Calculated properties

Task: estimate the DFT (PBEsol) result for N diffusion along the Σ17 (410)[001] symmetric tilt grain boundary in fcc Cu (remark: the same calculation in r2SCAN missed its lab check).
Answer: segregation energy from the energetically most favorable site in bulk copper (negative if exothermic) -1.02 eV